Compound, Symmetry, Case, Method, Density of states within about 0.4 eV of the Fermi level [states/eV per atom]
V2Ru3, I4/mmm, -, PBEsol, 0.924
Sn4S5SeTe2, Pm, "Sb substituting for S (site 3 of 5), 1 in 10", r2SCAN+D3(BJ), 0.227
Sr2ZrAlO6, Fm-3m, "neutral Sr vacancy, 30-atom cell", HSE06, 0.444
NbTaHfC3, #99, "neutral C monovacancy (next to 4 Nb and 2 Ta), 48 atoms per supercell", r2SCAN+SOC, 0.280